Tl₂CdSiS₄ (I4̄2m, no. 121) (in the Tl₂CdGeS₄ lattice) was studied in HSE06, where its mean electron effective mass equals 0.39 electron masses.
Within vdW-DF-C09, CsMnSb (P4/nmm, no. 129) (remark: doubtful) is found to have a mean electron effective mass of 1.33 electron masses.
Al₅Sb₃Se₃ (Pmm2, no. 25) (under uniaxial strain of +2.4% in the [010] direction) was studied in r²SCAN+D4, where its mean electron effective mass equals 0.24 electron masses.
Within vdW-DF-cx, Cd₃Zn₂Se₃Te₂ (Cm, no. 8) (uniaxial [100] strain of -2.25%, laterally clamped) is found to have a mean electron effective mass of 0.07 electron masses.
Within r2SCAN, Zn₃STe₂ (P3m1, no. 156) is found to have a mean electron effective mass of 0.17 electron masses.
Within PBEsol, SrCaPb (Pnma) (+3.6% shear strain between [010] and [001]) (remark: doubtful: the gap is so narrow that the bands may be inverted) is found to have a mean electron effective mass of 0.15 electron masses.
CdZn₇S₅Se₃ (P3m1, no. 156) was studied in r2SCAN, where its mean electron effective mass equals 0.17 electron masses.
Within PBEsol, Zr3Pt2NiSi3 (P3m1) is found to have a mean electron effective mass of 1.14 electron masses.
wurtzite BeO was studied in PBEsol, where its mean electron effective mass equals 0.59 electron masses.
Within r²SCAN+D3(BJ), C₈H₁₂S₄ (P1̄, no. 2) (at 0.5 GPa) is found to have a mean electron effective mass of 2.32 electron masses.
Within r2SCAN, LiAs₃O₈ (C2/m, no. 12) (+3% isotropic strain within the (001) plane) is found to have a mean electron effective mass of 0.51 electron masses.
Within r2SCAN, Cd₅OTe₄ (I4̄m2, no. 119) (at 2 GPa) is found to have a mean electron effective mass of 0.09 electron masses.